First-principles data

1. AlAgYCa (No. 216), neutral vacant Y site (VY), 32-atom host supercell, chemical potentials taken from the elemental phases: PBEsol defect formation enthalpy ΔH$_{f}$ 2.57 eV
2. tetragonal Au2SnSrZn (I-4m2): r2SCAN enthalpy of formation -0.55 eV per atom
3. RhMnCl$_{6}$ (No. 5), two-dimensional crystal, 2-layer stack: LDA electron affinity 6.26 eV
4. cubic perovskite SrFeO3 (Pm-3m), Hf substituting for Fe, 1 in 7: PBEsol+DMFT maximum dynamically screened moment of a d shell in the paramagnetic state 3.733 Bohr magnetons, maximum instantaneous local moment of a d shell 3.889 Bohr magnetons
5. Ge$_{7}$SbSi$_{16}$ (No. 12), near configuration: HSE06 calculated largest eigenvalue gap in the neighborhood of the Fermi level 0.487 eV, calculated energy gap between occupied and unoccupied states 0.000 eV
6. Ga6PSb5 (Pmm2), Cd substituting for Ga (site 3 of 4), 1 in 24: r2SCAN calculated energy gap between occupied and unoccupied states 0.000 eV
7. Sn$_{7}$CdO$_{8}$ (No. 99), substitutional Sb on the Sn site (SbSn) (site 1 of 7), 1-in-14 replacement: BEEF-vdW (remark: doubtful: it includes the strain energy of another functional's geometry) energy of substitution 1.02 eV
8. ZrTiC2 (R-3m), (11-20) surface, 6.4 Å film: r2SCAN+rVV10 near-Fermi-level density of states (DOS, window half-width ≈ 0.2 eV) 0.169 states/eV per atom
9. ScY$_{5}$SiSe$_{3}$S$_{2}$ (No. 8): PET-MAD-S 1.6 (machine-learned potential) Hill shear modulus 44.25 GPa, Hill-averaged Young's modulus 111.1 GPa, highest Γ-point phonon frequency of the simulation cell 352.1 cm^-1, isotropic Poisson ratio (VRH) 0.256, isotropic aggregate V$_{P}$ 5.196 km/s, polycrystalline shear wave velocity 2.977 km/s
10. delafossite PdCoO2 (R-3m): rMS-RPBEl near-Fermi-level density of states (DOS, window half-width ≈ 0.4 eV) 0.173 states/eV per atom
11. ZrHfAsP (11$\bar{2}$0) (No. 160), d$_{slab}$ = 7.3 Å: LDA near-Fermi-level density of states (DOS, window half-width ≈ 0.2 eV) 0.454 states/eV per atom
12. Zr2PtPdGa2 (P-6m2): r2SCAN a-axis lattice constant 4.465 Å, c-axis lattice parameter 5.961 Å
13. MnKRbF$_{6}$ (110) (No. 216), d$_{slab}$ = 8.8 Å: HSE06 surface energy γ 0.16 J/m²
14. Sc$_{4}$SbTe$_{3}$ (No. 139): PBEsol elastic constant C$_{33}$ 164.5 GPa, elastic constant C$_{44}$ 18.91 GPa, isotropic Poisson ratio (VRH) 0.290, isotropic aggregate V$_{P}$ 4.471 km/s, polycrystalline shear wave velocity 2.429 km/s, Debye temperature derived from elastic moduli 278.0 K
15. Zn$_{4}$HgCdS$_{6}$ (No. 156), neutral vacant S site (VS) (site 1 of 6), 36-atom supercell: HSE06 calculated largest eigenvalue gap in the neighborhood of the Fermi level 2.342 eV, calculated energy gap between occupied and unoccupied states 2.342 eV
16. GaAuSc (11$\bar{2}$0) (No. 194), d$_{slab}$ = 6.6 Å: r2SCAN (remark: doubtful) near-Fermi-level density of states (DOS, window half-width ≈ 0.2 eV) 0.748 states/eV per atom
17. Sc6BiO12 (R-3), (10-11) surface, 11.9 Å film: r2SCAN+D3(BJ)-ATM near-Fermi-level density of states (DOS, window half-width ≈ 0.2 eV) 0.429 states/eV per atom
18. TiZr$_{4}$HfN$_{6}$ (No. 156), substitutional Sn on the Zr site (SnZr) (site 1 of 4), 1-in-16 replacement: HISS near-Fermi-level density of states (DOS, window half-width ≈ 0.4 eV) 0.276 states/eV per atom
19. MoV$_{2}$Ti (No. 225): LDA near-Fermi-level density of states (DOS, window half-width ≈ 0.2 eV) 1.802 states/eV per atom, average Fermi velocity 3.586 10⁵ m/s
20. ThOPo (No. 129), two-dimensional crystal, 2-layer stack: rVV10 CBM effective mass 0.29 m₀
21. Mg$_{5}$Si$_{3}$ (No. 69): r2SCAN a-axis lattice constant 9.527 Å, unit cell dimension b 9.547 Å, c-axis lattice parameter 13.59 Å
22. SnCdPb$_{2}$Te$_{4}$ (No. 160): HSE06 calculated largest eigenvalue gap in the neighborhood of the Fermi level 0.558 eV, calculated energy gap between occupied and unoccupied states 0.558 eV
23. ScTiN (Pnma): HSE03 calculated band gap 0.00 eV
24. Al$_{2}$BPAs$_{2}$ (11$\bar{2}$0) (No. 156), d$_{slab}$ = 7.5 Å: HISS+SOC calculated band gap 1.65 eV
25. PdNb$_{2}$Si$_{2}$ (No. 127), substitutional Hf on the Nb site (HfNb), 1-in-12 replacement: HSE06 energy of substitution -0.51 eV
26. NbRh (P4/mmm), In substituting for Nb, 1 in 16: r2SCAN a-axis lattice constant 2.861 Å, c-axis lattice parameter 3.832 Å, mean dopant–neighbour distance over the 12 closest atoms 2.839 Å, relative change in volume per atom 0.358 %
27. Zn$_{3}$AuIr$_{2}$ (101) (No. 123), d$_{slab}$ = 11.6 Å: LDA WF 4.76 eV
28. calcium selenate (No. 64), substitutional S on the O site (SO) (site 1 of 3), 1-in-16 replacement: PBEsol calculated largest eigenvalue gap in the neighborhood of the Fermi level 2.593 eV, calculated energy gap between occupied and unoccupied states 2.593 eV
29. titanium disulfide, substitutional Zr on the Ti site (ZrTi) in a sheet, 1-in-12 replacement: HSE06 calculated largest eigenvalue gap in the neighborhood of the Fermi level 0.619 eV, calculated energy gap between occupied and unoccupied states 0.619 eV
30. Ni$_{2}$Co$_{3}$Rh (No. 6): r2SCAN a-axis lattice constant 2.554 Å, unit cell dimension b 4.088 Å, c-axis lattice parameter 6.620 Å, density ρ 9.724 g/cc, ⟨d$_{NN}$⟩ 2.465 Å, mean separation ⟨d⟩ between cobalt and its 12 closest neighbors 2.519 Å
31. Ti$_{3}$Si$_{2}$Ge$_{4}$ (No. 5): LDA calculated band gap 0.00 eV
32. dicalcium manganate, (010)-oriented film, thickness: approx. 14 Å, indexing: ordered cell, substitution: Pb for outermost Ca: PBEsol ⟨d$_{NN}$⟩ 2.012 Å, vertical height h between the lowest and highest atoms 12.89 Å, minimum distance d$_{min}$ from a substitution site to any atom in the rest of the slab 2.204 Å